[PBE] CuAu-ordered GaAlN2 (P-4m2, #115): lattice constant a = 3.168 Å, lattice constant c = 4.462 Å, density = 4.624 g/cm³, mean distance to the nearest neighbour = 1.923 Å
[PBE] Tl2Ge2Br3I3 (Pmmm, #47), under 1.5 GPa: lattice constant a = 5.340 Å, lattice constant b = 5.653 Å, lattice constant c = 11.68 Å, density = 5.531 g/cm³, mean distance to the nearest neighbour = 2.993 Å, mean distance from the Tl site to its 12 nearest neighbours = 3.970 Å
[PBE] In2Te2S, two-dimensional crystal: lattice constant a = 4.092 Å, lattice constant b = 7.139 Å, mean distance to the nearest neighbour = 2.873 Å, height between the outermost atoms = 6.651 Å
[PBE+U] BaMn4InO7 (Cmc2_1, #36): lattice constant a = 6.412 Å, lattice constant b = 11.26 Å, lattice constant c = 10.48 Å
[PBE] cubic SrZrO3 (Pm-3m), +2% biaxial strain in the (111) plane: lattice constant a = 4.200 Å, density = 5.089 g/cm³, mean distance to the nearest neighbour = 2.267 Å, shortest distance from Sr to its first shell of neighbours = 2.935 Å, longest distance from Sr to its first shell of neighbours = 3.004 Å, strain normal to the (111) plane = -1.530 %; vs experimental value: unstrained SrZrO3 (cubic perovskite, Pm-3m): a = 4.154 Å (high-temperature phase, stable above 1360 K); unstrained SrZrO3 (cubic, Pm-3m): density = 5.48 g/cm³ (theoretical (X-ray) density)
[PBE] CoNi7Si4 (P-3m1, #164), under 20 GPa: lattice constant a = 3.811 Å, lattice constant c = 9.644 Å, density = 7.968 g/cm³, mean distance to the nearest neighbour = 2.272 Å, shortest distance from Co to its first shell of neighbours = 2.414 Å, longest distance from Co to its first shell of neighbours = 2.542 Å
[PBE+D3(BJ)] AsTaF8 (Cmmm, #65), under 1.5 GPa: lattice constant a = 5.789 Å, lattice constant c = 6.770 Å, density = 4.824 g/cm³, mean distance to the nearest neighbour = 1.905 Å, mean distance from the As site to its 6 nearest neighbours = 2.150 Å
[PBE+D3(BJ)] TaSnSe4 (P2/m), +4.5% uniaxial strain along [001]: lattice constant a = 5.796 Å, lattice constant b = 3.602 Å, lattice constant c = 7.078 Å, density = 6.921 g/cm³, mean distance to the nearest neighbour = 2.631 Å, shortest distance from Se to its first shell of neighbours = 2.601 Å